First-principles data

| Formula | Symmetry | Case | Theory | Remark | Local spin population from Voronoi analysis [electrons] |
|---|---|---|---|---|---|
| HfZrO4 | Pc | La on Hf's site next to Y on Zr's site, polar orthorhombic phase, Hf and Zr in alternate (001) planes, charge -1, spin 1/2, about C1 symmetry, nucleus: Y with 7 O at 2.16 to 2.37 Å, part of the defect, 6.97 Å from the atom with the most spin | r2SCAN on HSE06 geometries | this charge is never the stable one; the defect's images may have set the spin's place | 0.000 |
| alpha-quartz SiO2 | P3221 | S on O's site next to a vacancy of Si, charge +1, spin 1/2, about C1 symmetry, nucleus: Si with 4 O at 1.59 to 1.66 Å, 2.91 Å from the atom with the most spin | PBEsol on HSE06 geometries | this charge is never the stable one | 0.003 |
| tetragonal rutile tin(IV) oxide | - | pair made of a substitutional Al impurity at the Sn site and a substitutional Sb impurity at the Sn site, charge +1, spin 1/2, about C1 symmetry, nucleus: Sn with 6 O at 2.06 to 2.10 Å, 4.85 Å from the atom with the most spin | DD-PBE0 on HSE06 geometries | - | 0.000 |
| Si (elemental silicon) | - | pair made of substitutional Au and a Cr interstitial defect, charge 0, spin 3/2, about C3v symmetry, nucleus: Si with 4 Si at 2.32 to 2.42 Å and 1 Cr at 2.51 Å, 2.51 Å from the atom with the most spin, mean of 3 alike | r2SCAN on HSE06 geometries | may be spin-contaminated; sensitive to the k-mesh | 0.079 |